Computed values

GGA-PBEsol predicts that BaCu₄As₂ in Cmmm, orthorhombic has an average DOS within approximately ±0.2 eV of the Fermi level of 0.381 states/eV per atom.